{"compound": "NiGaSn", "space_group": "F-43m", "method": "PBEsol", "heat of formation [eV per atom]": -0.3}